K2SiAs2 in Ibam, S substituting for As, 1 in 12
functional: r2SCAN
energy of substitution: 0.00 eV

KYTe2 in R-3m, I incorporated on the Te sublattice (I_Te), 1 in 14
functional: r2SCAN
energy of substitution: 0.62 eV

NiAs-type AlAs in P63/mmc, Si substituting for Al, 1 in 18
functional: PBEsol
energy of substitution: 0.91 eV

WMo2Se2Te4 in P-6m2, Sb incorporated on the W sublattice (Sb_W), 1 in 4
functional: optB88-vdW
remark: doubtful: it includes the strain energy of another functional's geometry
energy of substitution: 2.77 eV

RhSnS in P-1, Te incorporated on the S sublattice (Te_S), 1 in 12
functional: PBEsol
energy of substitution: 0.85 eV

Ti6Rh7Al16 in Fm-3m, Ge incorporated on the Al sublattice (Ge_Al) (9-fold site), 1 in 16
functional: MACE-MPA-0 (machine-learned potential)
energy of substitution: 0.24 eV

wurtzite-stannite Cu2ZnGeS4 in Pmn21, Bi substituting for S (site 1 of 3), 1 in 16
functional: GAM
remark: doubtful: it includes the strain energy of another functional's geometry
energy of substitution: 2.67 eV

TiMoNi4Si9 in Cm, Cu incorporated on the Ni sublattice (Cu_Ni) (site 4 of 4), 1 in 12
functional: r2SCAN
energy of substitution: 1.92 eV

Sc4BiS2 in P21/m, Pb substituting for Bi, 1 in 4
functional: r2SCAN
energy of substitution: 0.41 eV

CrTiZrN3 in I4mm, O substituting for N (next to 4 Cr, 1 Ti and 1 Zr), 1 in 15
functional: PBEsol
energy of substitution: -1.53 eV

AgCu2I4 in P-42m, Zn substituting for Cu, 1 in 8
functional: PBEsol
energy of substitution: -1.15 eV

Pt5Al3 in Pbam, Au incorporated on the Pt sublattice (Au_Pt) (next to 5 Al and 7 Pt), 1 in 20
functional: optB86b-vdW
remark: doubtful: it includes the strain energy of another functional's geometry
energy of substitution: 1.04 eV

Ba2ZnO3 in C2/c, Na incorporated on the Ba sublattice (Na_Ba) (site 2 of 2), 1 in 8
functional: r2SCAN
energy of substitution: 4.12 eV

FeRh2Pt9 in P4/mmm, Zn incorporated on the Fe sublattice (Zn_Fe), 1 in 4
functional: r2SCAN
energy of substitution: -0.35 eV

InGa2P2Sb in Imm2, Ge substituting for P (next to 4 Ga), 1 in 10
functional: SevenNet-0 (machine-learned potential)
energy of substitution: 0.71 eV

InGa2Al3Sb6 in Cm, Si incorporated on the Ga sublattice (Si_Ga) (site 2 of 2), 1 in 6
functional: HSE06
remark: doubtful: it includes the strain energy of another functional's geometry
energy of substitution: 1.81 eV